[HISS] hexagonal La2O3, C_La defect, total magnetic moment 1 μB for q = 0 and 0 μB for q = -1, metastable configuration at q = 0 (remark: it has rearranged away from the named sites; one charge is never the lowest (negative U); the host also self-traps holes; such values missed their lab check): vertical transition energy for radiative hole capture, initial charge state -1 = 1.08 eV, vertical excitation energy from the VBM to the defect level, initial charge state 0 = 5.24 eV
[DFT-HSE06] H interstitial in an amorphous In-Si mixed oxide (In:Si = 14:1 by moles of metal), 152-atom cell, configuration 4, Fermi energy at the conduction band edge, ½H2 reference (remark: a learned potential made the glass; not checked against measurements; includes a lasting rearrangement of the glass): lowest formation energy over all sites for a hydroxyl next to two trapped electrons at charge -1 = 0.46 eV
[DFT-r2SCAN] HfO2 [Pca2_1, orthorhombic], (Y_Hf + Y_Hf) complex, most stable geometry for each charge state (remark: not checked against measurements): lowest principal elastic dipole moment at charge 0 (positive sign: defect expands the lattice) = 18.7 eV, intermediate eigenvalue of the elastic dipole tensor in charge state 0 (positive for lattice expansion) = 28.4 eV, maximum eigenvalue of the elastic dipole tensor Pij for q = 0 (positive = expansive) = 31.3 eV
[DFT-r2SCAN] amorphous phase of In-Ga-Zn-O with 1:3:6 cation stoichiometry, Ga atom (bonded to 4 O at 1.82 to 1.96 Å), defect-free quenched configuration #6 (remark: such values missed their lab check; a learned potential made the glass): ⁷¹Ga quadrupole coupling constant (C_Q) = 18.9 MHz, quadrupolar asymmetry parameter ηQ = 0.37
[optB86b-vdW] SnS2/Ga2Se3 heterobilayer with polar α-In2Se3-type Ga2Se3, 1×1 top layer, 1×1 polar bottom layer strained to fit, its intrinsic dipole pointing to SnS2 above its fourfold side (remark: not checked against measurements; rough, as the gap is nearly or fully closed): change in electrostatic potential from the vacuum below to the vacuum above = 0.429 V
[rev-vdW-DF2] OH-terminated α-cristobalite SiO2(101) with 4.9 single Si-OH groups per nm², band of the bend of OH bonded to Hf and Si (one mode per cell) at the reacting site before the step O-HfBr3* + NH3 → O-HfBr2(NH2)* + HBr (earlier: HfBr4 binds at O-H and loses Br as HBr), slab model with a cell area of 1.6 nm² (remark: such values missed their lab check in r2SCAN+rVV10): ν̃_harm = 1123 cm⁻¹
[RPBE-D3//r2SCAN+rVV10] CHF3 + bare wurtzite ZnO(10-10) system, coverage 0.75 × 10¹⁴ cm⁻², molecular state (remark: not checked against measurements): adsorption energy, negative when adsorption is favourable = -0.38 eV
[DFT-HSE06] Ga-V co-doped m-ZrO2 (P21/c), 3.12 cat% Ga and 3.12 cat% V, cell and ions relaxed to zero stress, single Zr30GaVO64 SQS cell (remark: not checked against measurements): tr(ε∞)/3 = 4.56
[PBEsol on r2SCAN geometries] interstitial Ir in porous organosilicate glass (SiCOH) (methyl:Si ratio 2:3), charge state 0, ground-state site in each structural model, averaged over models (remark: not checked against measurements; the glass is a bond-switching model): solution energy with respect to elemental bulk Ir = 4.30 eV, insertion energy relative to an isolated Ir atom = -4.08 eV
[ωB97M-V/SMD//B3LYP-D4] splitting of the Si–Si bond of the Si model cluster SiH3-SiH3 on reaction with the HF2⁻ anion under aqueous conditions, 6 additional explicit water molecules, 1 M etchant, direct pathway without adduct formation (remark: this method missed its lab check; the change with temperature is unreliable): Gibbs free energy of activation ΔG‡ at 80 °C for the greatest climb from the reactants or any previously reached minimum = 111.9 kJ/mol, decadic logarithm of the Eyring–Polanyi rate per bond in s⁻¹ at 80 °C with etchant at 1 mol dm⁻³ = -3.7
[HSE06 on r2SCAN geometries] amorphous Ga-Zn mixed oxide with a molar Ga-to-Zn ratio of 1:1, Ga atom (bonded to 4 O; 3.46 Å from the defect) at an O vacancy holding one H (charge +1; as H on metal; the missing O was bonded to 1 Ga and 3 Zn; nearest metals Zn at 1.7 Å, Zn at 2.0 Å, Ga at 2.1 Å, Zn at 2.9 Å and Ga at 3.4 Å) (remark: such values missed their lab check; a learned potential made the glass; the sign means little, as η is near 1): ⁷¹Ga quadrupole coupling constant (C_Q) = -8.8 MHz
[RPBE] single Au adatom on bare W-terminated WC(0001) (remark: the same calculation in r2SCAN+rVV10 missed its lab check on metal adatoms): adsorption energy relative to the free atom (negative = bound) = -3.031 eV
[DD-PBE0 on HSE06 geometries] rutile GeO2, (Si_Ge + Ga_Ge) complex, charge 0, spin 1/2, about Cs symmetry, nucleus: Ga with 6 O at 1.89 to 2.08 Å, part of the defect, 2.08 Å from the atom with the most spin: ⁶⁹Ga quadrupole coupling constant = 15.3 MHz, spin density integrated over the atom's Voronoi cell = -0.005 electrons
[rev-vdW-DF2] the reaction IrF6* → IrF5* + F* on Si-terminated IrSi(011) (axes b < a < c) precovered with 7.6 I per nm², 1.57 nm² cell (remark: this method missed its lab check on clean surfaces' barriers; the layer rearranges into a higher form than its reference, and a lower one may exist): Ea from the adsorbed reactant = 0.21 eV
[DD-PBE0 + transition-state theory with r2SCAN prefactors] O vacancy in amorphous In-Ga-Sn-Zn oxide (In:Ga:Sn:Zn = 2:1:1:2), average over sites (remark: a learned potential made the glass; not checked against measurements; leaves out hops that are too fast for the theory, which lowers the mean): log10 of the vacancy hop rate (s⁻¹), lowest-barrier hop, charge state +2, 100 °C = 4.4, log10 of the vacancy hop rate (s⁻¹), lowest-barrier hop, charge state +2, 250 °C = 6.8, log10 of the vacancy hop rate (s⁻¹), lowest-barrier hop, charge state +2, 400 °C = 8.1
[optB86b-vdW on r2SCAN geometries] NV [P-6m2, hexagonal], Sc solute, Δμi ≤ 0 and vacancy E_f ≥ 0 as the only bounds on the rich limits, no limits from other compounds (remark: the same calculation in r2SCAN missed its lab check; this route is in doubt): equilibrium Ea for V-vacancy-assisted diffusion from the ground-state site, V-rich = 6.65 eV, activation energy for V-vacancy-mediated diffusion at equilibrium under N-rich conditions, referenced to the most stable site = 3.91 eV